Computed values

Bi2AuNpO8 (P-1) by r2SCAN meta-GGA -> hole mass m_h at 22° off the b-axis 1.1 m0, hole effective mass at 19° from [011] 1.5 m0, effective mass of holes at 17° to the bc-plane normal 3.5 m0
Na3Dy2BiTe6 (C2/m) by r2SCAN+rVV10 -> hole mass 7° off the a-axis 0.92 m0, hole effective mass along the b axis 1.2 m0, m_h at 7° to the (001) plane normal 2.4 m0
K3Ca2VF9 (P-3m1) by r2SCAN+U -> valence-band hole effective mass within the ab plane 30 m0
CuBr2·4H2O (P21/c) by r2SCAN+rVV10 -> hole effective mass along the b axis 1.6 m0, hole effective mass along [100] 3.4 m0, effective hole mass along the ab-plane normal 36 m0